DFT results

| formula | system | theory | remark | harmonic frequency ω [1/cm] |
|---|---|---|---|---|
| clean Si(100)-p(2×2) with buckled dimers | gain peak (mostly the antisymmetric N-C stretch of CH3 bonded to N) in the infrared difference spectrum (after less before, reacting groups only, field normal to the surface, 20 cm-1 line width) of the step SiMe3(NMe2) → SiMe3* + NMe2*, 1.2 nm² cell | r²SCAN+rVV10 | the product may have lower forms | 1186 |